Simulation summary

According to RPBE//rev-vdW-DF2, adsorbed CH₂OH on Ru(101̄5) with preadsorbed CO at 8.9 per nm² (1.35 nm² cell) (remark: the same calculation in rev-vdW-DF2 missed its lab check on clean surfaces; the search may have missed a lower arrangement of the layer) has a formation energy taking CH₄(g), H₂O(g) and H₂(g) as reference states of 2.46 eV and a coverage-induced change in adsorption energy from the clean surface (positive if weaker) of 1.31 eV.
At the optB88-vdW//rev-vdW-DF2 level, CH₃CHC on Ir(100) (remark: the same calculation in rev-vdW-DF2 missed its lab check) shows an E_f (vs. CH₄(g), H₂(g)) of 1.83 eV.
According to DD-PBE0 on HSE06 geometries, Zn replacing Si in zinc-blende SiGe in No. 216 (an ordered alloy, charge -1, spin 1/2, about Cs symmetry, nucleus: Ge with 3 Si at 2.38 to 2.39 Å and 1 Zn at 2.50 Å, with the most spin) (remark: probably depends on the cell's size) has a Voronoi spin population of the atom of 0.169 electrons.
At the DFT (r2SCAN) level, a H interstitial defect in bixbyite Sc₂O₃ (net spin 0 μB at charge +1 and 1 μB at charge 0) (remark: one charge is never the lowest (negative U); one vibration describes it poorly; from an extrapolated curve; such barriers missed their lab check, and real ones can be far lower) shows a classical thermal barrier for electron capture from the 1D configuration-coordinate model, starting charge state +1 of 1.10 eV, a Marcus barrier for conduction-band electron capture by the +1 charge state of 0.94 eV and a Marcus barrier height for hole trapping at the defect with charge 0 of 0.02 eV.
At the DFT (r2SCAN) level, a Ga atom (bonded to 4 O; 2.82 Å from the defect) at interstitial H (charge +1; as a hydroxyl; nearest metals Ga at 2.5 Å, In at 2.6 Å, Zn at 2.7 Å, In at 2.8 Å and Ga at 2.8 Å) in non-crystalline In–Ga–Zn oxide with [In]:[Ga]:[Zn] = 2:3:1 (remark: such values missed their lab check; a learned potential made the glass; the sign means little, as η is near 1) shows a NQCC C_Q for Ga-71 of -21.5 MHz and a quadrupolar asymmetry parameter η_Q of 0.96.
At the DFT (r2SCAN) level, Lu₂Ni₂In in No. 65 (with the a axis shorter than b) (remark: not checked against measurements) shows a ħ²ω_p² (Drude, E ∥ a) of 30.7 eV², a ħ²ω_p² (Drude, E ∥ b) of 8.66 eV² and a squared Drude plasma frequency (ħω_p)² along c of 28.7 eV².
According to r2SCAN+rVV10, a single F adatom on clean GaAs(110) (remark: this method missed its lab check on barriers; a lower route may have been missed) has an activation energy for surface diffusion by hopping, second-lowest-barrier direction of 1.618 eV.
According to DFT (PBEsol), the band of the wag of NH2 bonded to Hf and Si (mixed with the symmetric N-C stretch of CH3 bonded to N; one mode per cell) at the reacting site after the step N-H* + Hf(NMe2)4 → N-Hf(NMe2)3* + HNMe2 on β-phase Si₃N₄ (101̄0) surface with areal densities of 4.5 NH₂/nm² and 4.5 NH/nm² (1.3 nm² cell) (remark: not checked against measurements; the product may have lower forms) has an IR intensity per cell with the field normal to the surface of 27 km/mol.
At the r2SCAN-D4/SMD//B3LYP-D4 level, Si–N bond cleavage in Si(CH₂SiH₃)(OH)₂-NHSiH₃ (a cluster model of SiCN) by aqueous F⁻ in the presence of NH₄⁺ (3 further explicit waters, etchant at 1 mol/L, its parts already together, associative path) (remark: this method missed its lab check; in ωB97M-V/SMD it lies below a neighboring minimum, so is no barrier from that side) shows a ΔG‡ for H transfer via TS3 measured from the separated reactants at 25 °C of 22.3 kJ mol⁻¹ and a free energy of the Si–N bond-breaking transition state TS4 relative to the isolated reactants at 25 °C of 27.9 kJ mol⁻¹.
At the HISS level, a substitutional As impurity neighboring a F interstitial defect in Si-I (net spin 0 μB at charge +2 and 1 μB at charge +1) (remark: one charge is never the lowest (negative U); the pair isn't bound at some charges; such barriers missed their lab check, and real ones can be far lower) shows a classical hole capture barrier at charge +1 from the configuration coordinate diagram of 0.25 eV.
At the r2SCAN-D4//rev-vdW-DF2 level, solid C6H14S2Te (SMILES CC(C)S[Te]SC(C)C) (molecular crystal, space group P-1, 2 formula units per primitive cell) (remark: the same calculation in rev-vdW-DF2 missed its lab check on differences between like compounds) shows a sublimation energy excluding zero-point and thermal contributions of 90.8 kJ mol⁻¹, a Δ_subH at 298 K of 86.5 kJ mol⁻¹ and a D4 dispersion contribution to the static sublimation energy of 53.0 kJ mol⁻¹.
At the DFT (r2SCAN) level, an unsupported (100) film with a thickness of 0.73 nm, made of PtAl in No. 198 (6 atomic layers, both faces Al/Pt-terminated and cut 0.92 Å above the next Al/Pt layer, with 4.2 Cl atoms/nm² adsorbed in an ordered layer on the top face) shows a z(Cl) − z(highest film atom) of 1.93 Å and a smallest Cl adatom–Al nearest-neighbour separation of 2.19 Å.